First-principles data

Calculations on GaBi (Fmmm) with r2SCAN+rVV10 yield a states at Fermi level with spin-orbit coupling of 0.44 per eV per atom.